## LiInNb₃Cl₉ in P1̄, (011̄) surface plane, outermost layer Cl, subsurface Cl, Cl and Li, from the bulk band edges
HSE results
electron affinity: 3.83 eV

## Ge (germanium), indium–sulfur complex (In_{Ge}–S_{Ge})
HSE results
remark: a level of In_Ge–S_Ge(-1) may be missing
net spin moment (charge -1): 0 μB

## stannite-type Cu₂HgSnS₄, lanthanum-on-mercury substitution (La_{Hg})
r²SCAN with HSE06 band edges results
transition level above valence band (+1/0): 0.69 eV
transition level below conduction band (+1/0): 0.00 eV

## C₈H₈Cu₂N₈ in P2₁/c, (011) surface plane, outermost layer N, subsurface N₂H
r²SCAN+rVV10 results
outer atoms move out from slab middle (N): -0.58 Å

## kyanite (Al2SiO5) in P-1, interstitial O
r²SCAN with HSE06 band edges results
unpaired electrons (charge +2): 0.00
unpaired electrons (charge +1): 1
unpaired electrons (charge 0): 0.00
unpaired electrons (charge -2): 0.00

## AgAlTeSe in I2₁2₁2₁, silver vacancy defect (Vac_{Ag})
r²SCAN+rVV10 with HSE06 band edges results
transition level above valence band (0/-1): 0.10 eV
transition level below conduction band (0/-1): 1.97 eV

## Ta₃SBr₇ in Cm, selenium-on-bromine substitution (Se_{Br}), 4b position, fractional coordinates 0.18, 0.25, 0.27
r²SCAN+rVV10 with HSE06 band edges results
unpaired electrons (charge +1): 0.00
unpaired electrons (charge 0): 1
unpaired electrons (charge -1): 0.00

## Na₄Si₂₃ in Pm3̄n, (111) surface plane, outermost layer Si, subsurface Na and 3 Si
r²SCAN results
work function: 3.46 eV